Simulation summary

compound & space group & system & experimental value & method & remark & result \\
\hline
Al$_{2}$Mo$_{3}$Ti$_{3}$C$_{4}$ & P3m1, No. 156 & - & - & LDA & - & density of states within about 0.4 eV of the Fermi energy 0.427 states/eV per atom \\
hexagonal cadmium(II) telluride & - & (10$\bar{1}$0) face, 11.9 Å slab & CdTe (F-43m): ionisation energy = 5.8 eV & HSE06@PBE & - & VBM depth below vacuum 5.7 eV \\
VTaO$_{5}$ & P2$_{1}$/m, No. 11 & - & - & MS2 & doubtful: it includes the strain energy of another functional's geometry & E$_{form}$ -2.6 eV atom⁻¹ \\
CuMgSb & I$\bar{4}$m2, No. 119 & neutral Cu-on-Sb antisite defect, in-plane strain: -1.5% biaxial, plane: (001), cell size: 24 atoms, μ$_{i}$ = μ$_{i}$(pure element) & - & GGA-PBEsol & - & E$_{f}$ 1.6 eV \\
SnPd$_{2}$Li & Fm$\bar{3}$m, No. 225 & (110) face, 6.6 Å slab & - & GGA-PBEsol & - & vacuum work function 4.2 eV \\
AuCd & R-3m & (11-20) surface, 10.5 Å film & - & GGA-PBEsol & - & surface formation energy 0.9 J/m2 \\
rock salt lanthanum monosulphide & - & - & - & GGA-PBE & - & density of states within about 0.4 eV of the Fermi energy 0.557 states/eV per atom; Drude ħω_p (rms average over x, y and z) 5.676 eV; ρ × λ (directional average) 11.21 10⁻¹⁶ Ω m² \\
Fe$_{2}$Mg$_{2}$Cl$_{2}$I$_{5}$Br & - & 2D form & - & HSE & - & total magnetic moment per atom 0.7 μB per atom \\
GeSi15 & Amm2 & neutral Si vacancy (site 7 of 8), 32-atom cell, Ge-rich & - & GGA-PBEsol & - & E$_{f}$ 3.3 eV \\
ordered In$_{0.5}$Ga$_{0.5}$S & P$\bar{3}$m1, No. 164 & - & - & SevenNet-0 (machine-learned potential) & doubtful: it includes the strain energy of another functional's geometry & E$_{form}$ -0.6 eV atom⁻¹ \\
ordered SnS$_{0.5}$Se$_{1.5}$ & - & 2D form & - & r²SCAN & - & length of lattice vector a 3.796 Å; unit-cell parameter b 6.568 Å; mean distance to the closest neighbouring atom 2.653 Å; z$_{max}$ − z$_{min}$ of the atomic positions 3.181 Å; average nearest-neighbor distance around Sn (CN = 6) 2.682 Å \\
Al$_{2}$Ga$_{2}$PBi$_{2}$Sb & C2, No. 5 & - & - & LAK & doubtful: it includes the strain energy of another functional's geometry & E$_{form}$ -0.1 eV atom⁻¹ \\
half-Heusler NiTiSi & - & - & - & HSE03 & - & calculated energy band gap 0.9 eV \\
GaInO$_{3}$ & R$\bar{3}$, No. 148 & (0001) face, 18.8 Å slab & - & revPBE & doubtful: it includes the strain energy of another functional's geometry & surface formation energy 0.9 J/m2 \\
w-BN & P63mc & (10-10) surface, 4.4 Å film & bulk BN (phase not stated): band gap = 6.4 eV (300 K, indirect) & GGA-PBEsol & - & calculated energy band gap 4.6 eV \\
Ga$_{2}$InAlO$_{6}$ & R3, No. 146 & - & - & GGA-PBE & - & calculated density 5.961 g/cm^3; mean distance to the closest neighbouring atom 1.956 Å; length of lattice vector a 5.132 Å; lattice constant c 13.82 Å; average nearest-neighbor distance around In (CN = 6) 2.198 Å; average nearest-neighbor distance around Ga (CN = 6) 2.050 Å \\
Zn$_{3}$CdS$_{2}$Se$_{2}$ & P3m1, No. 156 & neutral missing Cd atom, 32 atoms per supercell, pure elements as reference & - & SevenNet-l3i5 (machine-learned potential) & - & E$_{f}$ 2.1 eV \\
scheelite-type NaO4I & I41/a & (001) surface, 11.7 Å film & - & GGA-PBEsol & - & calculated minimum direct band gap 2.039 eV \\
A15 niobium-three-tin & Pm$\bar{3}$n, No. 223 & - & - & AM05 & - & density of states within about 0.4 eV of the Fermi energy 1.205 states/eV per atom \\
ordered Ga$_{0.5}$Al$_{0.5}$N & P3m1, No. 156 & neutral Al-on-Ga antisite defect, simulation box of 36 atoms & - & GGA-PBE & - & average outward relaxation of the first-neighbor shell around the defect -0.053 Å; maximum host-atom displacement 0.060 Å \\
InAgSeTe & I2$_{1}$2$_{1}$2$_{1}$, No. 24 & neutral missing In atom, 32 atoms per supercell, pure elements as reference & - & PET-MAD-S 1.6 (machine-learned potential) & - & E$_{f}$ 3.1 eV \\
tungsten(IV) selenide & - & 2D form & - & GGA-PBEsol & - & VBM depth below vacuum 5.1 eV \\
In$_{4}$ZnCdO$_{8}$ & F$\bar{4}$3m, No. 216 & neutral native O interstitial, simulation box of 28 atoms & - & LDA & - & calculated largest spacing between adjacent energy levels near the Fermi level 0.303 eV; calculated energy separation between the highest filled and lowest empty states 0.189 eV \\
ordered NiGe$_{0.5}$Si$_{0.5}$ & Pmn2$_{1}$, No. 31 & (100) face, 5.0 Å slab & - & LDA & doubtful: it includes the strain energy of another functional's geometry & surface formation energy 2.0 J/m2 \\